| compound | space group | case | theory | result | expt. |
|---|---|---|---|---|---|
| SnMoS4 | P-6m2 | +4.5% uniaxial strain along [0001] | PBE+D3(BJ) | lowest q = 0 optical phonon frequency ν_opt (minus sign if imaginary) 19.02 cm^-1 | - |
| ordered NiZnSb0.5As0.5 | P4mm, tetragonal | -1.5% strain applied along the [001] axis | PBEsol | lowest q = 0 optical phonon frequency ν_opt (minus sign if imaginary) 90.62 cm^-1 | - |
| GaS | R3m, rhombohedral | - | PBE+D3(BJ) | lowest q = 0 optical phonon frequency ν_opt (minus sign if imaginary) 71.57 cm^-1; average ε∞ 6.585; orientationally averaged refractive index in the long-wavelength limit 2.566 | GaS (P63/mmc): refractive index = 2.715 (at 633 nm); GaS (hexagonal, P63/mmc): electronic permittivity = 5.3 (along c) |
| CdI2-type PdTe2 | - | at 2 GPa | PBEsol | lowest q = 0 optical phonon frequency ν_opt (minus sign if imaginary) 83.01 cm^-1 | - |
| zinc-blende GaN | - | +3% biaxial strain in (001), no Poisson relaxation | r2SCAN | lowest q = 0 optical phonon frequency ν_opt (minus sign if imaginary) 495.0 cm^-1; average ε∞ 5.846 | unstrained GaN (zinc blende, F-43m): electronic permittivity = 5.35 (single crystal, 300 K) |
| ZrMoCSi | R3m | - | PET-MAD-S 1.6 (machine-learned potential) | lowest q = 0 optical phonon frequency ν_opt (minus sign if imaginary) 175.0 cm^-1 | - |
| ScYAl2O6 | R3 | - | SevenNet-0 (machine-learned potential) | lowest q = 0 optical phonon frequency ν_opt (minus sign if imaginary) 146.9 cm^-1 | - |
| ordered CdS0.5Se0.5 | R3m, rhombohedral | - | LDA | lowest q = 0 optical phonon frequency ν_opt (minus sign if imaginary) 35.23 cm^-1 | - |
| CCu3Hg | Pm-3m, cubic | - | MACE-MPA-0 (machine-learned potential) | lowest q = 0 optical phonon frequency ν_opt (minus sign if imaginary) 81.05 cm^-1 | - |
| Eu3STe2 | P-3m1 | - | PBE | lowest q = 0 optical phonon frequency ν_opt (minus sign if imaginary) 60.97 cm^-1 | - |
| tetragonal PbTiO3 | P4mm | +1.5% biaxial strain in the (100) plane | PBEsol | lowest q = 0 optical phonon frequency ν_opt (minus sign if imaginary) 86.05 cm^-1 | - |
| fluorite-type CoSi2 | Fm-3m | -1.5% biaxial strain in the (001) plane | GFN1-xTB (tight binding) | lowest q = 0 optical phonon frequency ν_opt (minus sign if imaginary) 286.7 cm^-1 | - |